Computed values

LDA predicts that Sc3In2N5 (C2/m) has a calculated energy gap of 1.50 eV.
r2SCAN+rVV10 predicts that FeGe2 (iron digermanide) (Fmmm, orthorhombic) (under 20 GPa pressure) has a net magnetic moment μ of 0.00 μ_B/atom.
PBE predicts that NdCoNi2B4 (Pm, monoclinic) has a calculated energy gap of 0.00 eV.
PBE gives SrFeCO2 (P4/mmm) (+2.4% biaxial strain in the (100) plane) a net magnetic moment μ of 0.35 μ_B/atom.